According to Boltzmann transport with scattering in proportion to the density of states (r2SCAN's bands fitted to HSE06's, with spin-orbit coupling), Li3Sr2NbP4 [P-3m1] (temperature: 900, bands: hse06, doping: 19) has a S (n<sub>e</sub> = 10¹⁹ cm⁻³, T = 900 K, τ⁻¹ ∝ DOS) of -280 uV/K and a p-type Seebeck coefficient S (10¹⁹ cm⁻³, 900 K, DOS-proportional scattering) of 361 uV/K. According to Boltzmann transport with scattering in proportion to the density of states (r2SCAN's bands fitted to HSE06's, with spin-orbit coupling), cadmium diarsenide [No. 98] (temperature: 900, bands: hse06, doping: 19) has a S (n<sub>e</sub> = 10¹⁹ cm⁻³, T = 900 K, τ⁻¹ ∝ DOS) of -253 uV/K and a p-type Seebeck coefficient S (10¹⁹ cm⁻³, 900 K, DOS-proportional scattering) of 358 uV/K. According to Boltzmann transport with scattering in proportion to the density of states (r2SCAN's bands fitted to HSE06's, with spin-orbit coupling), Sn<sub>3</sub>As<sub>4</sub> [No. 215] (temperature: 900, bands: hse06, doping: 19) has a S (n<sub>e</sub> = 10¹⁹ cm⁻³, T = 900 K, τ⁻¹ ∝ DOS) of -308 uV/K and a p-type Seebeck coefficient S (10¹⁹ cm⁻³, 900 K, DOS-proportional scattering) of 517 uV/K. According to scattering in proportion to the density of states in r2SCAN with spin-orbit coupling, Cu3TaTe2Se2 [F-43m] (temperature: 900, doping: 19) has a S (n<sub>e</sub> = 10¹⁹ cm⁻³, T = 900 K, τ⁻¹ ∝ DOS) of -515 uV/K and a p-type Seebeck coefficient S (10¹⁹ cm⁻³, 900 K, DOS-proportional scattering) of 388 uV/K. At the Boltzmann transport with scattering in proportion to the density of states (r2SCAN's bands fitted to HSE06's, with spin-orbit coupling) level, SnGeTeSe [No. 11] (temperature: 900, bands: hse06, doping: 19) shows a S (n<sub>e</sub> = 10¹⁹ cm⁻³, T = 900 K, τ⁻¹ ∝ DOS) of -252 uV/K and a p-type Seebeck coefficient S (10¹⁹ cm⁻³, 900 K, DOS-proportional scattering) of 246 uV/K. At the Boltzmann transport with scattering in proportion to the density of states (r2SCAN's bands fitted to HSE06's, with spin-orbit coupling) level, SrMo5O8 [P21/c] (temperature: 900, bands: hse06, doping: 19) shows a S (n<sub>e</sub> = 10¹⁹ cm⁻³, T = 900 K, τ⁻¹ ∝ DOS) of -347 uV/K and a p-type Seebeck coefficient S (10¹⁹ cm⁻³, 900 K, DOS-proportional scattering) of -247 uV/K. At the Boltzmann transport with scattering in proportion to the density of states (r2SCAN's bands fitted to HSE06's, with spin-orbit coupling) level, Mg5Bi2Sb8 [I4122] (temperature: 900, bands: hse06, doping: 19) shows a S (n<sub>e</sub> = 10¹⁹ cm⁻³, T = 900 K, τ⁻¹ ∝ DOS) of -369 uV/K and a p-type Seebeck coefficient S (10¹⁹ cm⁻³, 900 K, DOS-proportional scattering) of 427 uV/K. According to Boltzmann transport with scattering in proportion to the density of states (r2SCAN's bands fitted to HSE06's, with spin-orbit coupling), Al<sub>2</sub>Ga<sub>2</sub>Au<sub>3</sub>CuTe<sub>8</sub> [No. 81] (temperature: 900, bands: hse06, doping: 19) has a S (n<sub>e</sub> = 10¹⁹ cm⁻³, T = 900 K, τ⁻¹ ∝ DOS) of -86 uV/K and a p-type Seebeck coefficient S (10¹⁹ cm⁻³, 900 K, DOS-proportional scattering) of 286 uV/K.